DFT results

Nb4AlC2 (P63/mmc)
functional: r²SCAN
atomic volume: 14.4 A^3/atom

Ru5ZnSn4 (P4/mmm), (110) facet
functional: RPBE
E_ads(N) from RPBE: -0.80 eV

Mn3Co2RhAs3 (Amm2), (140) facet
functional: r²SCAN
work function: 4.36 eV

NbZn2Al (P4/mmm)
functional: r²SCAN
degree of elongation of the equilibrium particle shape: 1
equilibrium crystal shape (ECS) flatness: 1.04
Wulff area ratio A_{hkl}/A_total for the dominant form: 33 %
area-weighted mean surface energy from the Wulff construction: 2.057 J m-2
formation energy E_f of 5 nm NPs: -0.091 eV per atom
sphericity of the Wulff shape: 0.96

ZrTiAl (P63/mmc)
functional: r2SCAN+rVV10
enthalpy of formation: -0.36 eV per atom

Ca6Sn2O (Fm-3m)
functional: r²SCAN
B0: 44 GPa

Hg2SiO4 (Fddd)
functional: r²SCAN
optical dielectric constant: 4.09

RbSbSe2 (P-1), neutral selenium vacancy defect, Se-rich
functional: r2SCAN+rVV10
formation enthalpy: 1.44 eV

Fe3Pt4Al (P4/mmm)
functional: r²SCAN
net magnetic moment μ: 1.35 μB/atom

ErFeRu (Imma)
functional: r²SCAN
density: 10.68 g/cc
energy relative to the most stable decomposition products: 11 meV atom⁻¹
density of states at the Fermi level: 0.80 per eV per atom

SrSc2O4 (strontium scandate) (Cmcm)
functional: r²SCAN
enthalpy of formation: -3.63 eV per atom

Sc7Pt2S2 (C2/m), (001) surface
functional: r²SCAN
surface energy per unit area: 1.12 J m-2

Mn3Co4Al (I4/mmm)
functional: r2SCAN+rVV10
enthalpy of formation: -0.24 eV per atom

Al7V24SbO72 (P-1)
functional: r²SCAN
enthalpy of formation: -2.60 eV per atom

Zr8C5 (R-3m)
functional: r²SCAN
enthalpy of formation: -0.83 eV per atom

La8OsV7O32 (P1), (011) facet
functional: r²SCAN
surface energy per unit area: 0.60 J m-2